With rev-vdW-DF2, we obtain for IrCp adsorbed on Ir(111) (remark: this method missed its lab check) an energy of formation from Ir(s), CH4(g) and H2(g) of 4.91 eV.
Calculations on the hcp Ru(0001) / 2 atomic planes of bcc Mo(110) / hcp Ru(0001) junction (listed from the bottom up, matched at 15:14:15 surface cells, strained by up to 1.8%, each crystal's close-packed rows turned from the last one's by 11° then 11°) with DFT (r2SCAN) (remark: an idealized interface) yield a layer spacing where the lower ruthenium meets the molybdenum of 2.28 Å and a shortest Ru–Mo bond length between the bottom Ru and the Mo film of 2.45 Å.
Calculations on splitting of chemisorbed CH2N into adsorbed HCN and a hydrogen adatom on Si-terminated NbSi2(10-12) with harmonic transition-state theory on rev-vdW-DF2 (remark: this method missed its lab check on barriers) yield a log₁₀(k_−1/s⁻¹), reverse step, per site with θ = 1 for each reacting adsorbate, T = 300 °C of 2.9.
Calculations on the reaction Si-H + HF → Si-F + H2 of one molecule with one Si-H bond in a-SiN:H with 20 at.% H (Si44N62H26 model) (at one 1.49 Å bond picked as typical, with the attacked Si bonded to 1 H and 3 N, and the leaving H to 1 Si) with r2SCAN on r2SCAN+rVV10 geometries (remark: not checked against measurements; the glass is a bond-switching model) yield a ΔE(free molecule + empty glass → pre-reaction complex) of -0.39 eV.
Calculations on CO adsorbed on Co/Si-terminated CoSi(100) precovered with 3.8 CO per nm² (1.56 nm² cell) with RPBE//rev-vdW-DF2 (remark: the same calculation in rev-vdW-DF2 missed its lab check on clean surfaces; the clean surface's cell may differ in width) yield a change in adsorption energy relative to the clean surface (positive = weaker binding) of 0.03 eV.
With DFT-LDA, we obtain for polar orthorhombic (Pca21) HfO2 with Sr on 3.12% of the cation sites and compensating vacancies on 1.56% of the O sites ((001) film at -3% biaxial strain, one quasi-random Hf31SrO63 cell) (remark: not checked against measurements) an a of 5.037 Å, a lattice constant b of 4.833 Å and a c of 5.131 Å.
With DFT (r2SCAN), we obtain for Re on Zr's site in monoclinic ZrO2 [P21/c] (net spin 1 μB at charge -2 and 0 μB at charge -3) (remark: one charge is never the lowest (negative U); the spin is unsure; this method missed its lab check) a (2-/3-) thermodynamic transition level above the valence band edge of 3.86 eV and a (2-/3-) thermodynamic transition level below the conduction band edge of 0.29 eV.
With DFT (r2SCAN), we obtain for an O atom (bonded to 4 In; 2.83 Å from the defect) at an O vacancy holding one H (charge +1; as H on metal; the missing O was bonded to 3 In; nearest metals In at 2.1 Å, In at 2.3 Å, In at 3.1 Å, In at 3.7 Å and In at 3.9 Å) in amorphous In2O3 (a-In2O3) (remark: such values missed their lab check; a learned potential made the glass; includes a lasting rearrangement of the glass) a ¹⁷O quadrupolar coupling constant C_Q of -2.05 MHz and a quadrupolar asymmetry parameter η_Q of 0.13.
Calculations on C on Si's site in α-quartz SiO2 [P3221] (charge -1, spin 1/2, about C1 symmetry, nucleus: Si with 4 O at 1.61 to 1.63 Å, 2.65 Å from the atom with the most spin) with DD-PBE0 on HSE06 geometries (remark: this charge is never the stable one) yield a Voronoi spin population of the atom of 0.004 electrons.
With PBEsol + Boltzmann transport with a constant relaxation time, we obtain for half-Heusler MgPtSb (r2SCAN structure) (remark: the same calculation in r2SCAN missed its lab check on Hall coefficients for a constant mean free path) an ordinary low-field Hall coefficient R_H at 295 K (negative for electrons) of 1.76 ×10⁻¹⁰ m³/C.
With rev-vdW-DF2, we obtain for atomic hydrogen adsorbed on the Rh(111) surface with 1.3 preadsorbed acetylacetonate ligands per nm² (1.57 nm² cell, acac: acetylacetonate) (remark: this method missed its lab check on clean surfaces) an E_form (ref. H2(g)) of -0.51 eV.
Calculations on the reaction TiHNCl* → TiHN* + Cl* on N/Ti-terminated TiN(100) with rev-vdW-DF2 yield a Ti-Cl bond length in the transition state (breaking bond) of 3.97 Å, a magnitude of the imaginary vibrational wavenumber at the saddle point, slab kept rigid of 52 cm⁻¹, a net Bader charge on the adsorbate in the activated complex of -0.90 e and an E_ZPE(TS) − E_ZPE(IS) of -0.02 eV.
With rev-vdW-DF2, we obtain for splitting of chemisorbed HCHO into adsorbed HCO and a hydrogen adatom on Al-terminated Al3Ta(110) (remark: this method missed its lab check) a forward barrier E_a,fwd, referenced to the adsorbed reactant of 1.01 eV and a transition-state energy relative to the gas-phase reactant of -0.61 eV.
With PBE0-D3(BJ)//ωB97X-D3(BJ), we obtain for O atom elimination from SiH3O upon gas-phase electron capture to leave the SiH3⁻ anion (parent molecule: siloxy radical) (remark: not checked against measurements) a thermochemical onset at 0 K of 3.16 eV.
Calculations on an In substitutional on Si in zircon-type HfSiO4 with DFT (r2SCAN) (remark: this charge state isn't settled) yield an In local moment for q = +2 (PAW sphere) of 0.00 Bohr magnetons.
With transition-state theory on rev-vdW-DF2//r2SCAN+rVV10, we obtain for the reaction Si3H8(g) → Si2H5* + SiH3* (dissociative adsorption) at neighbouring atoms of two dimers in one row (bare Si and bare Si) on H-terminated Si(001)-(2×1) except at the reaction site (2.36 nm² cell) (remark: r2SCAN+rVV10 missed its lab check on barriers) a lg(k/s⁻¹), adsorbed state → TS, at 800 °C of 11.4 and a lg(k/s⁻¹), adsorbed state → TS, at 1000 °C of 11.5.